Within HISS, ordered AuIn0.5Al0.5SSe (P1) is found to have a Debye temperature from elastic constants of 174.5 K.
LiMgTlO3 (Imm2) was studied in DFT-PBEsol, where its Debye temperature from elastic constants equals 380.0 K.
Within DFT (r2SCAN), Mg3S2Se (Immm) is found to have a Debye temperature from elastic constants of 507.1 K.
BaRa3Pd2O6 (C2) was studied in PET-MAD-S 1.6 (machine-learned potential), where its Debye temperature from elastic constants equals 279.2 K.
Within DFT-PBEsol, Ti2CuAl5 (Cmmm) is found to have a Debye temperature from elastic constants of 621.5 K.
Within DFT-PBEsol, Zn5SSe2Te2 (R3m) is found to have a Debye temperature from elastic constants of 259.4 K.
ordered Cs0.25Rb0.25K0.5Cl (P2/m) was studied in BEEF-vdW, where its Debye temperature from elastic constants equals 179.2 K.
Within DFT-PBEsol, InGaAlAs3 (P3m1) is found to have a Debye temperature from elastic constants of 304.4 K.